{"compound": "Si(100)-(2×1), with one H on each dimer atom", "system": "reaction Si-H* + RuCpEt(CO)2 → Si-RuEt(CO)2* + CpH (RuCpEt(CO)2 = dicarbonyl(cyclopentadienyl)(ethyl)ruthenium), 1.18 nm² cell", "method": "r2SCAN+rVV10", "product-state length of the newly formed Ru–Si bond [angstrom]": 2.38}